Simulation summary

r²SCAN predicts that La3GaC [Pnma] has an E_compound − E_competing phases of 13 meV/atom and a density of states at the Fermi level of 0.17 per eV per atom. r²SCAN predicts that the tetragonal Ag2BeSnS4 (110) surface [I-42m] has an E_surf of 0.45 J/m2. r²SCAN+rVV10 gives triclinic V2P4S13 [P-1] an exfoliation energy per unit area of 11.9 meV Å⁻² and a non-dispersion part of the exfoliation energy of 1.6 meV Å⁻². HSE gives hexagonal CsMgBi [P6_3/mmc] a calculated band-gap energy of 0.70 eV. r²SCAN+rVV10 gives the orthorhombic Cs2AgCrTe4 (011) surface [Fddd] an E_surf of 0.21 J/m2. r²SCAN gives cubic NbTcTe [F-43m] a ΔHf of -0.25 eV/atom. r²SCAN+rVV10 predicts that orthorhombic CsThCuPo3 [Pnma] has a ΔHf of -0.83 eV/atom. r²SCAN predicts that In3SbTe2 [P-3m1] has a magnetic moment per atom of 0.00 μB per atom. r²SCAN predicts that orthorhombic Mn2Ir3PdAu [Cmmm] has a modulus of rigidity (G) of 103 GPa and a Young modulus of 265 GPa. r²SCAN+rVV10 predicts that monoclinic Ba6Sn7S20 [C2/c] has a magnetic moment per atom of 0.00 μB per atom. r²SCAN+rVV10 gives CsTa6Te12 [P-1] a ΔHf of -0.48 eV/atom. r²SCAN gives MgGeP2 [Pca21] a modulus of rigidity (G) of 35 GPa and a Young modulus of 90 GPa. r²SCAN+rVV10 gives rhombohedral Sr4Au7 [R-3m] an incompressibility of 55 GPa. r²SCAN gives monoclinic Li60AuNb11O60 [P2/m] a cell volume per atom of 9.7 Å^3/atom. GGA-PBEsol predicts that Sn2BiTe [R-3m] has a ΔHf of -0.07 eV/atom. r²SCAN predicts that the orthorhombic VW (116) surface [Imma] has an E_surf of 3.48 J/m2.